CaMn3SiGe3O12 in R-3, on the lattice of CaCu3SiGe3O12 by LDA+U -> net spin moment 0.75 Bohr magnetons per atom
Mg2CrTaN4 in P2/m, -1.5% uniaxial strain along [100] by hybrid DFT (HSE06) -> net spin moment 0.00 Bohr magnetons per atom
CdMnS2 in Cm, +1% biaxial strain in the (100) plane, other dimensions held by SCAN -> net spin moment 0.00 Bohr magnetons per atom
FeRh2In in P4/mmm, P4/mmm order with 67% unlike pairs by DFT (PBEsol) -> net spin moment 1.04 Bohr magnetons per atom
MnCo2Tl3 in P4/mmm by DFT (r2SCAN) -> net spin moment 1.14 Bohr magnetons per atom
Mn2Fe3Ge in P63/mmc by hybrid DFT (HSE06) -> net spin moment 2.77 Bohr magnetons per atom
Mn2CoInN in P4/mmm by SCAN -> net spin moment 1.54 Bohr magnetons per atom
La3LuCo4Sn2 in Amm2 by BEEF-vdW -> net spin moment 0.23 Bohr magnetons per atom
half-Heusler TbNiBi by DFT (r2SCAN) -> net spin moment 2.00 Bohr magnetons per atom
TiFeNi2 in I4/mmm, on the lattice of TiFePt2 by WC (remark: doubtful) -> net spin moment 0.64 Bohr magnetons per atom
MgVI4 in C2/m, spins 120° spiral by DFT-LDA -> net spin moment 0.00 Bohr magnetons per atom
HfFe6Ge6 in P6/mmm, -2.4% biaxial strain in the (10-10) plane, other dimensions held by BLYP -> net spin moment 0.57 Bohr magnetons per atom
Cr2AgSe4 in Fd-3m, spins up-up-down-down by hybrid DFT (HSE06) -> net spin moment 0.00 Bohr magnetons per atom
MnN2Se2 in P-3m1 by PBEsol+SOC -> net spin moment 0.58 Bohr magnetons per atom
isoferroplatinum (FePt3), at 10 GPa by MVS (remark: not the ground state) -> net spin moment 1.26 Bohr magnetons per atom; vs experimental value: FePt3 (disordered fcc, Fm-3m) at ambient pressure: saturation moment per atom 1 μB (disordered by cold working, low temperature)
MnNi5Ga4 in P4/mmm, on the lattice of MnNi5Al4 by mBEEF -> net spin moment 0.46 Bohr magnetons per atom